| Crystal | Functional | Specific resistance [fΩ m²] |
|---|---|---|
| Cu Σ17(410) grain boundary | LDA (SIESTA, unrelaxed, minimal basis) | 0.07287 |
| a (10-11) grain boundary in Ru with C in hole 1, in a 2-fold cell | LDA (CP2K, on a learned potential's structure) | 0.5416 |
| ruthenium (10-14) grain boundary in its second configuration with the tight site vacant | LDA (CP2K, on a learned potential's structure, transmission mesh ang: 220) | 0.6254 |
| Mo Σ3(112) grain boundary with S substituted at the loose site (2× supercell) | LDA (SIESTA, unrelaxed, basis: double-ζ polarised) | 0.7532 |
| Mo Σ5(100) twist GB | LDA (CP2K, on a learned potential's structure) | 1.202 |
| Rh Σ19(331) GB with F_Rh at the loose site | LDA (CP2K, unrelaxed, minimal basis) | 0.5206 |
| Σ7(111) twist GB in copper containing interstitial oxygen at site 1 | LDA (SIESTA, unrelaxed, minimal basis) | 0.3305 |
| Ru (20-21) GB with O interstitials at sites 1 and 3 | LDA (CP2K, unrelaxed, minimal basis) | 0.4278 |
| 2× Cu Σ5(310) grain-boundary supercell with S inserted interstitially at site 1 | LDA (CP2K, unrelaxed, basis: double-ζ polarised) | 0.41 |
| second variant of the (11-23) grain boundary in ruthenium with sulfur occupying interstice 2 | LDA (SIESTA, on a learned potential's structure, single-ζ) | 0.8462 |
| (10-15) grain boundary in Ru with interstitial C at site 2, substitutional C at the loose site and substitutional S at the tight site | LDA (SIESTA, unrelaxed, minimal basis) | 0.5896 |
| a Σ3(112) grain boundary in Mo with O in hole 2 and O for its tight atom, in a 2-fold cell | r2SCAN (CP2K, on a learned potential's structure) | 0.7977 |